Simulation summary

compound & case & functional & remark & result \\
\hline
clean GaP(001)-2×4 with mixed dimers & reaction P2(g) → P2* (adsorption of a growth species), 2.36 nm² cell & r²SCAN+rVV10 & a bond of the slab itself opens; its k-points omit Γ, so the gap may be too wide & highest occupied level of the slab (before adsorption, relative to vacuum) -4.90 eV; lowest unoccupied level of the slab (before adsorption, relative to vacuum) -3.42 eV; highest occupied level of the slab (with the molecule adsorbed, relative to vacuum) -5.03 eV; lowest unoccupied level of the slab (with the molecule adsorbed, relative to vacuum) -3.62 eV \\
non-polar orthorhombic (Pbcn) HfO2 with Ba on 3.12% of the cation sites and compensating vacancies on 1.56% of the O sites & clamped to the polar phase's (001) plane at +1% biaxial strain, in its own lowest orientation, one quasi-random Hf31BaO63 cell & DFT-PBEsol & not checked against measurements & short lattice constant of the pseudocubic cell 5.071 Å; median of the three pseudocubic lattice parameters 5.301 Å; longest pseudocubic axis 5.566 Å \\